DFT results

We ran PBEsol on TiCsI2Cl (P4/mmm) (remark: doubtful: the cell and its end members may not have kept one structure) and found that its excess enthalpy over a mechanical mixture of Pm-3m CsTiCl3 and Pm-3m CsTiI3 is 5.579 meV atom⁻¹.